Computed values

Calculations on the reaction Ru(EtCp)2* + O* → Ru(cyclo[C(CH2CH2)CHCHCHCH])(EtCp)* + OH* on Ru(10-11) with harmonic transition-state theory on RPBE//rev-vdW-DF2 yield a 200 °C forward rate constant per site at unit coverages, log10(k/s⁻¹) of -6.6, a 300 °C forward rate constant per site at unit coverages, log10(k/s⁻¹) of -3.4, a 400 °C forward rate constant per site at unit coverages, log10(k/s⁻¹) of -1.1 and a log10 of the reverse rate constant in s⁻¹ at 300 °C, per site at unit coverages of -11.2. Calculations on the reaction MoCp(CO)2(NO)* + H* → Mo(CO)2(NO)* + CpH* on Mo(321) with harmonic transition-state theory on rev-vdW-DF2 (remark: this method missed its lab check on barriers; only an estimate, as no saddle converged; further bonds break past the saddle) yield a 200 °C forward rate constant per site at unit coverages, log10(k/s⁻¹) of 0.7, a 300 °C forward rate constant per site at unit coverages, log10(k/s⁻¹) of 3.0, a 400 °C forward rate constant per site at unit coverages, log10(k/s⁻¹) of 4.6 and a log10 of the reverse rate constant in s⁻¹ at 300 °C, per site at unit coverages of 5.5.